Computed values

α-cristobalite SiO2(101) with 4.9 single silanols per nm², reaction O-GaEt2* + H2O → O-GaEt(OH)* + C2H6 (co-reactant's ligand exchange; following O-H* + GaEt3 → O-GaEt2* + C2H6; the grafted Ga is bonded to one O and one OH of the surface), 1.63 nm² cell by HSE06-D3(BJ)//r2SCAN+rVV10 (remark: not checked against measurements) => reactant adsorption energy (negative if bound) -0.90 eV, E(separated products) − E(separated reactants) -0.67 eV, best-site reaction energy including product desorption, from separated reactants to separated products (best of the sites found) -1.10 eV, ΔE_rxn from the separated reactants to the adsorbed products, prior to desorption -0.87 eV, ΔE_des of the gaseous product 0.20 eV
SiHCl2/CoSi2(111) (Si termination, SiCl precoverage 5.4 nm⁻²), A = 1.12 nm² by rev-vdW-DF2 => q_ads (Bader) -0.18 e, adsorption-induced work function change 0.23 eV, ω_max of the adsorbate (harmonic) 2109 1/cm
cubic rocksalt (B1) GaN with zinc and hafnium substituting 8.33% and 8.33% of the cations, respectively, zero stress, one Ga40Zn4Hf4N48 special quasirandom structure (SQS) by r2SCAN+rVV10 => ECN of Ga 5.9, average bond length of Ga 2.112 angstrom, ECN of Hf 5.9, average bond length of Hf 2.169 angstrom, ECN of Zn 5.9, average bond length of Zn 2.193 angstrom
Ruddlesden-Popper phase Sr3Ti2O7 with 1 La-for-Sr and 1 Sc-for-Ti substitutions per 2 formula units, lowest arrangement found, stress-free, space group P1, the ideal Ruddlesden-Popper cell's axes a ≤ b by DFT (LDA) (remark: not checked against measurements; includes local shifts around the defects) => mean Ti polar displacement along the a axis 0.008 angstrom, avg. Ti polar shift ∥ b 0.033 angstrom, average polar displacement of Ti along c 0.077 angstrom
hydrogenated amorphous silicon carbide (SiC:H) with 42% H (modelled as Si40C44H60), reaction Si-Si + H2O → Si-OH + H-Si of one molecule with one Si-Si bond, at one 2.41 Å bond picked as typical, with the attacked Si bonded to 3 C and 1 Si, and the leaving Si to 3 C and 1 Si at angles of 100°, 104° and 118° to the bond by r2SCAN+rVV10 (remark: the glass is a bond-switching model) => zero-point correction ΔE_ZPE for the intact molecule adjacent to the bond before reaction (vs. isolated molecule and pristine glass) 0.06 eV, ZPE(products) − ZPE(free reactant molecule) − ZPE(empty glass) 0.07 eV
gaseous C3F3, name: trifluoropropargyl radical by binary-encounter-Bethe (BEB) theory on Hartree-Fock orbitals with an ωB97M-V threshold (remark: not checked against measurements) => Maxwellian-averaged ionization rate coefficient at an electron temperature of 2 eV 1.1e-16 m³/s, Maxwellian-averaged ionization rate coefficient at an electron temperature of 3 eV 8.6e-16 m³/s, Maxwellian-averaged ionization rate coefficient at an electron temperature of 5 eV 5.9e-15 m³/s, Maxwellian-averaged ionization rate coefficient at an electron temperature of 10 eV 3.6e-14 m³/s
breaking of the silicon-silicon bond in Si(SiH3)2(OH)-SiH3 (a molecular model of silicon) by HF under aqueous conditions, 4 additional explicit H₂O, etchant at 1 mol L⁻¹, alternative pathway (associative) rather than the lowest found by PBE0-D3(BJ)/SMD//B3LYP-D4 (remark: this method missed its lab check) => Gibbs free energy of activation ΔG‡ at 25 °C for the greatest climb from the reactants or any previously reached minimum 96.2 kJ/mol
OH-terminated amorphous Al2O3 (7.2 OH nm⁻²), reaction [C5H7O2]* + Mo(cht)(CO)3 → [C5H7O2]Mo(cht)(CO)2* + CO (Mo(cht)(CO)3 = tricarbonyl(cycloheptatriene)molybdenum) at a full inhibitor layer of acetylacetone (enol) (bound by Hacac + OH* → C5H7O2* + H2O; 3.6 per nm²), supercell area of 1.11 nm² by r2SCAN+rVV10 (remark: not checked against measurements; one patch of a glass that a learned potential made; the separated products may be too high; the slab has a lower form) => E(separated products) − E(separated reactants) 1.49 eV